Calculated properties

When Ba2US6 [P42/nmc] is calculated with r2SCAN+rVV10, the Vzz(Ba) is 6.48 ×10²¹ V/m², the asymmetry parameter η of the Ba EFG tensor is 0.44, the Ba quadrupolar coupling magnitude is 37.0 MHz and the highest NQR transition frequency for Ba is 19.1 MHz.

When Hf₆PtSn₂ [P6̄2m] is calculated with DFT-r2SCAN, the mean interband ε″ (800–2500 nm) is 25.

We ran DFT-r2SCAN on Cr₃Ni₂Rh₆ [P1̄] and found that its nearest-neighbour bond length d(Ni–Rh) is 2.56 Å, its nearest-neighbour bond length d(Cr–Rh) is 2.57 Å, its nearest-neighbour bond length d(Cr–Ni) is 2.62 Å and its nearest-neighbour spacing d(Rh–Rh) is 2.62 Å.

When LaNi₂Ga₅ [Immm] is calculated with DFT-r2SCAN, the avg. Bader vol. (La) is 22.2 Å³, the avg. Bader vol. (Ni) is 14.9 Å³ and the avg. Bader vol. (Ga) is 16.5 Å³.

When Au(O2)F4 [P-1] is calculated with DFT-HSE06, the computed smallest direct gap is 1.30 eV.

We ran DFT-r2SCAN on Ta₄Rh₅Zn [P4/mmm] and found that its L* value is 80, its a* is -2, its CIE b* is 2 and its C* value in CIELAB color space is 3.

We ran r2SCAN+rVV10 on Ga₂Sn₂Se₅ [Pna2₁] and found that its number of electrons in occupied 4s states per Ga atom is 1.0, its occupied Ga 4s band centre relative to the VBM is -7.41 eV, its number of electrons in occupied 4p states per Ga atom is 1.8, its number of electrons in occupied 5s states per Sn atom is 1.8, its occupied Sn 5s band centre relative to the VBM is -5.57 eV and its number of electrons in occupied 5p states per Sn atom is 1.8.

When Tl₃LaO₆ [P2₁/m] is calculated with DFT-HSE06, the computed smallest direct gap is 1.47 eV, the computed band gap including spin-orbit coupling is 1.27 eV and the computed SOC-corrected minimum direct gap is 1.47 eV.

We ran DFT-r2SCAN on Ti2NbPt [Ama2] and found that its partial DOS of Ti 3d states at EF per eV and Ti atom is 0.61, its partial DOS of Nb 4d states at EF per eV and Nb atom is 0.63 and its partial DOS of Pt 5d states at EF per eV and Pt atom is 0.20.

When Y(HCO₂)₃ [R3m] is calculated with r2SCAN shifted to the HSE06 gap, the direct absorption onset at α = 1 μm⁻¹ is 6.12 eV, the computed offset of the absorption onset above the band gap is 0.25 eV, the direct absorption onset at α = 10 μm⁻¹ is 6.99 eV, the direct contribution to the absorption coefficient at 589 nm is 0.00 per μm and the photovoltaic efficiency limit of a 0.5 μm film from direct optical transitions is 0.0 %.

When SrGa₂UBr₈ [P2/m] is calculated with r2SCAN+U, the density-of-states mass of conduction electrons is 9.4 m_e, the effective density of states for electrons at T = 300 K is 7.3e+20 per cm³, the splitting between the lowest CB and the next like-spin CB is 0.12 eV, the energy offset to the CBM of the other spin channel is 0.98 eV, the valence-band hole effective mass is 2.9 m_e and the valence-band density-of-states effective mass is 3.1 m_e.

When Ga₃Ge [P4/mmm] is calculated with DFT-r2SCAN, the absorption cross section per particle volume (C_abs/V) for a small sphere immersed in water, 400 to 700 nm is 2.8 μm²/μm³ and the absorption cross section per particle volume (C_abs/V) for a small sphere immersed in water, 700 to 1350 nm is 0.65 μm²/μm³.